DFT results

When Li₃V₂CrO₆ (space group C2/m) is calculated with PBE+U, the ΔHf is -2.5 eV/atom.
We ran PET-OMat-S (machine-learned potential) on In₂GaP₂As (space group Cm) and found that its ΔHf is -0.2 eV/atom.